Simulation summary

TaSe7F48 (R-3, rhombohedral), (10-17) face
functional: r2SCAN+rVV10
surface energy: 0.07 J/m²

Sr2Y2O5 (Cmcm)
functional: DFT-r2SCAN
net magnetic moment: 0.00 μB per atom

magnesium cadmium telluride MgCdTe2 (R3m, rhombohedral), (11-20) face
functional: DFT-r2SCAN
ionization potential: 5.80 eV

MnPd4Al3 intermetallic (R-3m, rhombohedral), (0001) face
functional: DFT-r2SCAN
surface energy: 1.58 J/m²